Computed values

ωB97M-V//ωB97X-D3(BJ) run on gas-phase oxygen atom transfer (OAT) reaction of Pt(CH3)2(CO) with N2O forming PtO(CH3)2(CO) and N2 (remark: this method missed its lab check on transition metals' reaction enthalpies) finished: ΔHr(T = 298 K) = -50.3 kJ mol⁻¹, Gibbs free energy of reaction at 100 °C and 1 bar = -48.2 kJ mol⁻¹, Gibbs free energy of reaction at 200 °C and 1 bar = -48.0 kJ mol⁻¹, Gibbs free energy of reaction at 300 °C and 1 bar = -48.0 kJ mol⁻¹, Gibbs free energy of reaction at 400 °C and 1 bar = -48.0 kJ mol⁻¹
PBEsol on r2SCAN geometries run on Pd on Ta's site in amorphous Ir45Ta55, mean over sites (remark: the same calculation in r2SCAN missed its lab check; a learned potential made the glass; only 1 site gave a value; sites were chosen for an easy hop of the host's atom) finished: vacancy-mechanism activation energy referenced to Ta self-diffusion, ΔEm − Eb with Eb positive for attraction = 0.00 eV
HSE06 (relaxed in HSE06) run on substitutional fluorine impurity (F_O) in amorphous In-Ga-Zn-O of composition In:Ga:Zn = 1:3:6, mean of the values at the individual sites (remark: a learned potential made the glass; not checked against measurements; some of the neutral vacancies are shallow in r2SCAN, and may ionise in a larger cell) finished: Fermi level, counted upwards from the conduction band minimum, at which the ion takes two electrons and parts into a neutral O vacancy and a distant ion (charge +1) = 0.28 eV
RPBE//r2SCAN+rVV10 run on CdF2(111), ligand transfer F* + TiCl4 → Cl* + TiFCl3, which hands Cl to a top Cd atom (originally bonded to 7 F), 1.50 nm² cell (remark: r2SCAN+rVV10 missed its lab check on barriers; a higher saddle may lie on the way; a more strongly bound state lies off this path) finished: highest overall barrier between any state and a later state, with the desorption step counted = 0.56 eV
r2SCAN on r2SCAN+rVV10 geometries run on vitreous Ta3N5, one He atom, guest in the most stable position of one cell, its centre 2.39 Å from the nearest atom of the empty glass, nearest guest–host pair He–N at 2.46 Å (remark: not checked against measurements; a learned potential made the glass; bonds of the glass change; counted from a lower form of the glass) finished: incorporation energy E_inc (free-gas reference, negative means bound) = 0.37 eV
HSE06 on r2SCAN geometries run on amorphous-phase In2O3, In atom (bonded to 6 O at 2.06 to 2.25 Å), pristine, quenched model 6 (remark: such values missed their lab check, which had only other elements; a learned potential made the glass) finished: C_Q(¹¹⁵In) = -128 MHz
HSE06 on r2SCAN geometries run on amorphous In-Ga-Zn-O (In:Ga:Zn = 2:1:1), O atom (bonded to 1 Ga and 3 Zn at 1.90 to 2.32 Å), pristine, quenched model 8 (remark: such values missed their lab check; a learned potential made the glass) finished: electric quadrupole coupling constant C_Q of the O-17 nucleus = 2.14 MHz
HSE06 run on HfZrO4 (hafnium zirconate) (Pc), substitutional gallium on the hafnium site next to the oxygen vacancy, polar orthorhombic phase, Hf and Zr in alternate (001) planes, charge 0, spin 1/2, on the O site with 2 Hf and 1 Zr at a mean 2.11 Å, about C1 symmetry, nucleus: O with 2 Zr at 2.09 to 2.21 Å, 1 Hf at 2.19 Å and 1 Ga at 2.27 Å, 2.27 Å from the atom with the most spin (remark: this charge is never the stable one) finished: Fermi contact hyperfine coupling a_iso of ¹⁷O = -12.3 MHz, ¹⁷O anisotropic hfi parameter (A∥ − a)/2 = -2.17 MHz, ¹⁷O quadrupole coupling constant = -1.66 MHz, ηQ = 0.04, spin density integrated over the atom's Voronoi cell = 0.017 electrons, s contribution to the site's PAW-sphere spin magnetisation = 0.001 electrons
B2GP-PLYP-D3(BJ)//ωB97X-D3(BJ) run on gas-phase dissociative ionization e⁻ + Pt(NH2)(acac) → Pt(acac) + NH2⁺ + 2 e⁻, acac: acetylacetonato (remark: not checked against measurements) finished: reaction threshold energy from thermochemistry at 0 K = 14.75 eV
PBEsol on rescaled r2SCAN geometries run on WC (tungsten monocarbide) (P-6m2), fluorine in an interstitial position, lowest-energy site, F coordinated by 3 W and 6 C, F from HF with H2 as by-product (remark: not checked against measurements) finished: solution energy E_sol excluding zero-point energy = 5.53 eV, impurity solution energy after r2SCAN zero-point correction = 5.54 eV
r2SCAN on HSE06 geometries run on ferroelectric orthorhombic hafnium(IV) oxide, substitutional aluminum on the hafnium site next to substitutional aluminum on the hafnium site, charge -1, spin 1/2, about C1 symmetry, nucleus: O with 1 Al at 1.86 Å and 1 Hf at 2.20 Å, with the most spin (remark: this charge is never the stable one; the electron may be partly the host's own) finished: ¹⁷O quadrupole coupling constant = -11.0 MHz, spin density integrated over the atom's Voronoi cell = 0.681 electrons
rev-vdW-DF2 run on bare rutile GeO2(110), ordered monolayer of the phosphonic acid C12H27O3P (R-PO(OH)2 → RPO3H* + H*, R = dodecyl, H* on a surface anion), 4.2 molecules per nm², 3 per cell (remark: this kind of calculation missed its lab check; sensitive to the slab's thickness; such changes were mostly too negative; not every molecule is bonded to the surface; a proton has passed between the heads, so the equation gives their average form) finished: ΔWF upon coating (vacuum-level offset, band bending not included) = -2.05 eV